Compound  Symmetry  System  Theory  Remark  Result
ordered Sn0.5Si0.5C  #156  V_C^{0} (site 4 of 6), 36 atoms per supercell  DFT (PBEsol)  doubtful  net spin moment of the cell 0.110 μB; largest spin moment on one atom 0.007 μB
CsRbB2C14  #8  V_B^{0}, 36 atoms per supercell  revPBE  -  net spin moment of the cell 1 μB; largest spin moment on one atom 0.628 μB
scheelite-type CaZnF4  -  V_Ca^{0}, 24 atoms per supercell  DFT (PBE)  -  net spin moment of the cell 2 μB; largest spin moment on one atom 0.219 μB
PbCdI4  #156  In_Cd, 1 out of 4  PBE+rVV10L  doubtful: the moment doesn't fit the electron count, so bands are partly filled on this k-mesh  net spin moment of the cell 0.567 μB; largest spin moment on one atom 0.164 μB
ordered Si0.5Ge0.5  #1  V_Ge^{0} (next to 1 Ge and 3 Si), 36 atoms per supercell  DFT (LDA)  doubtful  net spin moment of the cell 0.498 μB; largest spin moment on one atom 0.171 μB
HZn2AsO5  #2  Si_As, 1 out of 4  DFT (PBEsol)  doubtful: the moment doesn't fit the electron count, so bands are partly filled on this k-mesh  net spin moment of the cell 0.703 μB; largest spin moment on one atom 0.099 μB
willemite-II Si3N4  -  Si_N^{0}, 28 atoms per supercell  RPBE  -  net spin moment of the cell 1 μB; largest spin moment on one atom 0.405 μB
CdBeSeTe  P3m1  Sb substituting for Te, 1 in 9  PBE0  doubtful  net spin moment of the cell 1 μB
Bi3SbSe3Te3  -  Br_Se (next to 3 Bi) in a sheet, 1 out of 6  DFT (LDA)  doubtful  net spin moment of the cell 0.000 μB; largest spin moment on one atom 0.000 μB
SrZrNb2O8  #5  Zr_Nb^{0} (site 1 of 2), 24 atoms per supercell  DFT (PBE)  -  net spin moment of the cell 0.994 μB; largest spin moment on one atom 0.136 μB
Hf5Co4Ni  P4/mmm  Sc substituting for Hf (site 3 of 3), 10% Sc  DFT (LDA)  doubtful  net spin moment of the cell 0.000 μB; largest spin moment on one atom 0.000 μB
RbLaO2  R-3m  P substituting for O, 1 in 14  DFT (PBE)  -  net spin moment of the cell 1 μB
W3MoSe6Te2  #156  Sb_Te (site 2 of 2), 1 out of 8  PBE+D3(BJ)  doubtful  net spin moment of the cell 0.498 μB; largest spin moment on one atom 0.056 μB
MgZnSe2  P63mc  Sb substituting for Mg, 25% Sb  vdW-DF-C09  doubtful  net spin moment of the cell 0.469 μB; largest spin moment on one atom 0.264 μB
B-Nb2O5  #15  N_O (next to 1 Nb), 1 out of 20  DFT (LDA)  -  net spin moment of the cell 1 μB; largest spin moment on one atom 0.611 μB
2H-ZnSe  -  As_Se, (0001)-oriented, in-plane biaxial strain of +2%, 1 of 18 sites doped  DFT (PBEsol)  doubtful  net spin moment of the cell 0.208 μB; largest spin moment on one atom 0.034 μB
cubic CsCdBr3  -  Au_Cd, 25% Au substitution  DFT (PBEsol)  doubtful: the moment doesn't fit the electron count, so bands are partly filled on this k-mesh  net spin moment of the cell 0.777 μB; largest spin moment on one atom 0.242 μB
ordered Mg0.375Zn0.625O  #8  Ag_Zn (site 4 of 4), 1 out of 10  DFT (PBE)  -  net spin moment of the cell 1 μB; largest spin moment on one atom 0.268 μB
CrVO3  #155  Mg_Cr, 1 out of 8  DFT (PBE)  doubtful: the moment doesn't fit the electron count, so bands are partly filled on this k-mesh  net spin moment of the cell 2.833 μB; largest spin moment on one atom 2.224 μB
PAsO4  #62  Ge_P, 1 out of 8  r2SCAN+rVV10  -  net spin moment of the cell 1 μB; largest spin moment on one atom 0.667 μB
BeZn4SeTe4  Cm  Sb substituting for Zn (site 4 of 4), 1 in 12  DFT (PBEsol)  doubtful: the moment doesn't fit the electron count, so bands are partly filled on this k-mesh  net spin moment of the cell 0.540 μB; largest spin moment on one atom 0.105 μB
HfZr2TiO8  #82  Sb_Ti, 1 out of 4  DFT (PBEsol)  -  net spin moment of the cell 0.999 μB; largest spin moment on one atom 0.237 μB
MgCdZnTe3  #156  Sb_Te (next to 4 Cd), 1 out of 18  DFT (PBE)  doubtful: the moment doesn't fit the electron count, so bands are partly filled on this k-mesh  net spin moment of the cell 0.556 μB; largest spin moment on one atom 0.093 μB
Ga3Te2Se  -  Bi_Se (site 1 of 2) in a sheet, 16.7% Bi substitution  PBE0@PBE  doubtful  net spin moment of the cell 1 μB